DFT results

Q: What does r²SCAN give for tetragonal Ge2 Pt7 Zn1 (space group No. 139) (remark: metallic, and in good metals electrons carry most of the heat)?
A: The B/G is 3.63, the longitudinal sound velocity is 4.17 km/s, the transverse sound velocity is 1.87 km/s, the mean sound velocity vm is 2.11 km/s, the T_Debye is 250 K and the theoretical minimum κL is 0.70 W/(m K).

Task: estimate the r²SCAN result for Ni4ZnSb (space group C2/m).
Answer: plasma frequency ωp 5.07 eV, RMS Fermi velocity 4.42 ×10⁵ m/s, ρ·λ 9.06 ×10⁻¹⁶ Ω m², lowest plasma frequency ωp 4.30 eV, maximum plasma frequency 5.46 eV and resistivity–mean free path product along the best axis 8.21 ×10⁻¹⁶ Ω m²

Task: estimate the r2SCAN+rVV10 result for (NH4)2SnP4O13 (space group P-1).
Answer: ⟨V_Bader⟩(N) 15.4 Å^3, ⟨V_Bader⟩(H) 2.6 Å^3, ⟨V_Bader⟩(Sn) 9.4 Å^3, ⟨V_Bader⟩(P) 2.9 Å^3 and ⟨V_Bader⟩(O) 16.3 Å^3

Q: What does r²SCAN give for LaCuGe3 (space group P2/m)?
A: The interband imaginary permittivity ε″ at 0.5 eV is 60, the interband imaginary permittivity ε″ at 0.75 eV is 50, the interband imaginary permittivity ε″ at 1 eV is 36, the interband imaginary permittivity ε″ at 1.25 eV is 34, the interband imaginary permittivity ε″ at 1.5 eV is 30 and the interband imaginary permittivity ε″ at 2 eV is 21.

Q: What does r²SCAN give for cubic Ag2 Mg1 Y1 (space group No. 225)?
A: The elastic constant C11 is 92.7 GPa, the elastic constant C12 is 60.8 GPa and the elastic constant C44 is 19.0 GPa.

Q: What does r²SCAN give for tetragonal Fe1 Ir12 Rh3 (space group No. 123)?
A: The atomic volume is 14.0 A^3/atom.

Task: estimate the r²SCAN result for triclinic Ba2 Cr5 S10 (space group No. 2).
Answer: DOS(EF) 0.27 per eV per atom

Task: estimate the r²SCAN result for Zr2Co2Ga (space group Immm).
Answer: reflectivity at 450 nm 54 %, reflectivity at 550 nm 52 %, reflectivity at 633 nm 55 % and reflectivity at 650 nm 56 %

Q: What does r²SCAN give for monoclinic Cu4 Hf2 Ni3 (space group No. 12)?
A: The atomic volume is 13.0 A^3/atom.

Task: estimate the r²SCAN result for hexagonal Be1 Li1 Sb1 (space group No. 186).
Answer: K0 58 GPa

Task: estimate the r²SCAN result for orthorhombic Ga1 Mn1 Zr1 (space group No. 38).
Answer: average Zr Bader charge 1.14 e, average Mn Bader charge -0.33 e and average Ga Bader charge -0.81 e

Q: What does r²SCAN give for Ca2YNi9 (space group R-3m)?
A: The DOS(EF) is 0.63 per eV per atom.

Q: What does r²SCAN give for monoclinic Ga1 Ir2 Mg8 (space group No. 12)?
A: The elastic constant C11 is 91.1 GPa, the elastic constant C12 is 30.0 GPa, the elastic constant C13 is 51.7 GPa, the elastic constant C22 is 137 GPa, the elastic constant C23 is 50.0 GPa and the elastic constant C33 is 105 GPa.

Task: estimate the r²SCAN result for tetragonal K3 Ni1 O2 (space group No. 136).
Answer: magnitude of the O quadrupole coupling constant 2.51 MHz and highest-frequency O NQR line 0.739 MHz

Task: estimate the HSE06 result for monoclinic C₁₀H₈Br₂N₂Zn (space group No. 15).
Answer: theoretical band-gap energy 3.58 eV

Q: What does r²SCAN give for beta-CuB₄O₇?
A: The CBM effective mass is 12.00 mₑ.

Q: What does r²SCAN give for PtAg3 (space group C2/m)?
A: The minimum Pt–Ag interatomic distance is 2.84 Å and the Ag–Ag nearest-neighbor distance is 2.85 Å.

Q: What does r2SCAN+rVV10 give for tetragonal Rh1 Si1 Sr1 (space group No. 129)?
A: The hyperbolic window width is 0.00 eV and the absorptive part ε2 of the interband dielectric function averaged from 800 to 2500 nm is 19.

Q: What does r²SCAN give for Sr3CaCu2 (space group C2/m)?
A: The plasma frequency ωp is 2.71 eV, the RMS Fermi velocity is 3.94 ×10⁵ m/s, the ρ·λ is 28.4 ×10⁻¹⁶ Ω m², the lowest plasma frequency ωp is 2.60 eV, the maximum plasma frequency is 2.91 eV and the resistivity–mean free path product along the best axis is 25.7 ×10⁻¹⁶ Ω m².

Task: estimate the r2SCAN shifted to the HSE06 gap result for orthorhombic K1 O6 Sc1 Se2 (space group No. 62).
Answer: index of refraction along a at a wavelength of 589 nm 1.77, refractive index along the b axis at 589 nm 1.90 and c-axis refractive index at 589 nm 1.85

Q: What does r2SCAN+rVV10 give for rhombohedral Cr1 Na3 Sc3 Te8 (space group No. 166)?
A: The Sc 3d PDOS per atom integrated over occupied states is 1.7, the Cr 3d PDOS per atom integrated over occupied states is 4.8, the band center ε_3d − EF of occupied Cr states is -1.71 eV, the Te 5s PDOS per atom integrated over occupied states is 1.8, the band center ε_5s − EF of occupied Te states is -10.47 eV and the Te 5p PDOS per atom integrated over occupied states is 4.7.

Task: estimate the r²SCAN result for monoclinic Ag2 S2 Se2 Si1 Sr1 (space group No. 5).
Answer: K0 44 GPa

Q: What does r²SCAN give for trigonal Ba7 Mo1 Nb4 O20 (space group No. 156)?
A: The me* (DOS) is 18 mₑ, the CB effective density of states at 300 K is 1.9e+21 cm^-3, the energy separation to the next conduction band is 0.00 eV, the mh is 4.9 mₑ, the valence-band density-of-states effective mass is 6.6 mₑ and the Nv at 300 K is 4.2e+20 cm^-3.

Q: What does r2SCAN+rVV10 shifted to the HSE06 gap give for monoclinic As1 Ba2 In1 O1 (space group No. 11)?
A: The zero-frequency electronic refractive index is 2.96, the ε∞ is 8.74, the refractive index at 589 nm is 3.22, the optical birefringence (λ → ∞) is 0.428, the optical anisotropy Δn (589 nm) is 0.851 and the photon energy at which the direct absorption coefficient reaches 1 μm⁻¹ is 1.22 eV.

Task: estimate the r2SCAN+rVV10 result for Sr2TeS (space group P63/mmc).
Answer: ⟨V_Bader⟩(Sr) 19.9 Å^3, ⟨V_Bader⟩(Te) 50.1 Å^3 and ⟨V_Bader⟩(S) 38.2 Å^3

Q: What does r²SCAN give for orthorhombic Nb1 Sn2 Ti3 (space group No. 65)?
A: The absorption cross section per particle volume (C_abs/V) for a small sphere immersed in water, 400 to 700 nm is 14 μm²/μm³ and the absorption cross section per particle volume (C_abs/V) for a small sphere immersed in water, 700 to 1350 nm is 4.3 μm²/μm³.

Task: estimate the r²SCAN result for orthorhombic Ag2 Mg3 Zn9 (space group No. 71).
Answer: ⟨V_Bader⟩(Mg) 7.3 Å^3, ⟨V_Bader⟩(Ag) 21.7 Å^3 and ⟨V_Bader⟩(Zn) 18.9 Å^3

Task: estimate the r²SCAN result for rhombohedral Cd1 Mo6 S8 (space group No. 148).
Answer: interband imaginary permittivity ε″ at 0.5 eV 19, interband imaginary permittivity ε″ at 0.75 eV 6.4, interband imaginary permittivity ε″ at 1 eV 3.6, interband imaginary permittivity ε″ at 1.25 eV 4.4, interband imaginary permittivity ε″ at 1.5 eV 8.1 and interband imaginary permittivity ε″ at 2 eV 15

Q: What does r2SCAN shifted to the HSE06 gap give for cubic Ba1 H6 La1 Mn1 (space group No. 216)?
A: The zero-frequency electronic refractive index is 2.46, the ε∞ is 6.05, the refractive index at 589 nm is 2.99, the photon energy at which the direct absorption coefficient reaches 1 μm⁻¹ is 2.06 eV, the theoretical onset–gap separation (E_onset − E_gap) is 0.36 eV and the photon energy at which the direct absorption coefficient reaches 10 μm⁻¹ is 2.43 eV.

Task: estimate the r²SCAN result for trigonal As2 Yb1 Zn2 (space group No. 164).
Answer: wavelength at the reflectance minimum 720 nm and dip reflectance 31 %

Task: estimate the r2SCAN+rVV10 result for monoclinic Au1 Pt1 Te4 (space group No. 12).
Answer: DOS(EF) 0.36 per eV per atom

Task: estimate the r²SCAN result for monoclinic Na2 Pu1 S6 Zr2 (space group No. 12).
Answer: atomic volume 23.2 A^3/atom